r2SCAN+U, Reuss's bound at 300 K predicts that V5Cr2Li5O12 (space group P1, no. 1) has a r2SCAN+U Reuss bulk modulus B_R at room temperature of 143.5 GPa.

r2SCAN predicts that TiZr3O8 (space group P1, no. 1) has a ΔH_f of -3.6 eV/atom.

r2SCAN predicts that CaAs2O6 (space group P-31m, no. 162) has an orientationally averaged coefficient of linear thermal expansion α_L at room temperature from fully quasiharmonic r²SCAN calculations of 6.2 ppm/K, an absolute ratio of negative- to positive-Grüneisen mode contributions to thermal expansion at room temperature, calculated with r²SCAN of 2 % and a lattice heat conductivity over linear thermal expansivity (λ_lat/α) at room temperature with the r2SCAN functional of 2.83 MW/m.

HSE06+D3 predicts that CdI2-type TiCl2 (space group P-3m1) has a volume per atom of 22 Å^3/atom.

HSE06 predicts that AlAgSi2As2P2 (space group P-4, no. 81) has a calculated minimum direct band gap of 1.65 eV and a calculated energy gap including spin-orbit interaction of 1.59 eV.

TASK gives TiSrN2 (space group P4/nmm, no. 129) a calculated offset of the lowest direct gap above the band gap from the TASK meta-GGA of 0.00 eV.

r2SCAN gives aluminum orthoborate (space group Cmcm, no. 63) a net spin moment of 0.0 μ_B/atom.

r2SCAN gives CoHf4Si (space group P4/mcc, no. 124) a shear modulus G of 44 GPa and a Young's modulus of 120 GPa.

Boltzmann equation in PET-MAD, on a structure that the potential relaxed and DFT didn't gives BeCsP (space group Pnma, no. 62) (temperature: 300) a directionally averaged lattice contribution to the thermal conductivity at room temperature (MLFF + BTE) of 3.78 W m-1 K-1, a largest eigenvalue of the κ_l tensor at room temperature (MLIP + BTE) of 10.02 W m-1 K-1, a smallest eigenvalue of κ_lat (ML potential, phonon BTE, T = 300 K) of 0.65 W m-1 K-1, a κ_L,max/κ_L,min at room temperature (MLIP, BTE) of 15.53, an average lattice thermal conductivity without isotope scattering at room temperature from the Boltzmann transport equation with a machine-learned interatomic potential of 3.78 W m-1 K-1 and a mode-averaged relative phonon linewidth ⟨Γ/ω⟩ (MLFF + BTE, 300 K) of 3.60 %.

a learned potential predicts that Ga2InNi3 (space group P6/mmm, no. 191) (pair: Ga In) has a minimum ΔE_swap for one atom pair (MLIP energies and geometries, no DFT relaxation) of 0.25 eV and a MLIP energy of the most stable alternative ordering relative to the crystal (smallest cells, or any cell if clearly below the crystal, relaxed with the MLIP but not DFT) of 39 meV atom⁻¹.

r2SCAN gives the (100) facet of Pt6PbO8 (space group Pm-3, no. 200) (another termination) a specific surface energy of 1.7 J/m2.

HSE06 gives YCa3B8O15N (space group P63, no. 173) a calculated minimum direct band gap of 5.64 eV and a calculated energy gap including spin-orbit interaction of 5.59 eV.